| Compound | Space group | Method | Remark | Energy of mixing from SnSe2O6 and TiSe2O6 in the P21/c structure [meV/atom] |
|---|---|---|---|---|
| TiSnSe₄O₁₂ | P1̄ | B3LYP | doubtful: it includes the strain energy of another functional's geometry | 1.234 |